Simulation summary

single Re atom on freestanding 1T-HfSe2 monolayer with one Se vacancy in the top Se layer, binding site reached from above, in-plane periodic sheet, 47 atoms per cell excluding the adatom | HSE06+rVV10 on r2SCAN+rVV10 geometries | E_HOMO − E_vac (atom side) -5.83 eV | LUMO energy relative to the vacuum level on the atom's side -4.75 eV
single Zn atom on free-standing monolayer 1H-WSe2 with a V_WSe6 vacancy complex (one W and its six Se neighbours missing), landing site, 74 atoms in the sheet supercell | HSE06+rVV10 on r2SCAN+rVV10 geometries | E_HOMO − E_vac (atom side) -5.53 eV | LUMO energy relative to the vacuum level on the atom's side -5.16 eV
one Na atom on free-standing pristine monolayer 1H-WSe2, at 6% biaxial tension, landing site, 81 atoms in the sheet supercell | HSE06+rVV10 on r2SCAN+rVV10 geometries (remark: the spin state depends on the k-mesh) | E_HOMO − E_vac (atom side) -4.17 eV | LUMO energy relative to the vacuum level on the atom's side -3.89 eV
single Pb atom on freestanding 1T-HfS2 monolayer with one S vacancy in the top S layer, binding site reached from above, in-plane periodic sheet, 47 atoms per cell excluding the adatom | r2SCAN+rVV10 (remark: the spin state depends on the k-mesh) | E_HOMO − E_vac (atom side) -4.86 eV | LUMO energy relative to the vacuum level on the atom's side -4.77 eV
one Zn atom on free-standing monolayer 1H-MoTe2 with one Mo vacancy, where it lands, in a periodic sheet of 62 atoms | HSE06+rVV10 on r2SCAN+rVV10 geometries | E_HOMO − E_vac (atom side) -4.89 eV | LUMO energy relative to the vacuum level on the atom's side -4.09 eV
one Hf atom on free-standing monolayer 1H-WSe2 with a vacancy of one W and three of its Se neighbours (cut from the upper face), where it lands from above, in a periodic sheet of 77 atoms | HSE06+rVV10 on r2SCAN+rVV10 geometries | E_HOMO − E_vac (atom side) -5.62 eV | LUMO energy relative to the vacuum level on the atom's side -5.14 eV
single Sr atom on free-standing monolayer 1H-MoSe2 with a V_MoSe6 vacancy complex (one Mo and its six Se neighbours missing), landing site, 74 atoms in the sheet supercell | HSE06+rVV10 on r2SCAN+rVV10 geometries | E_HOMO − E_vac (atom side) -5.38 eV | LUMO energy relative to the vacuum level on the atom's side -4.80 eV
single Sc atom on free-standing monolayer 1H-WS2 with one S of the top layer substituted by O, binding site reached from above, in-plane periodic sheet, 81 atoms per cell excluding the adatom | HSE06+rVV10 on r2SCAN+rVV10 geometries | E_HOMO − E_vac (atom side) -4.08 eV | LUMO energy relative to the vacuum level on the atom's side -3.40 eV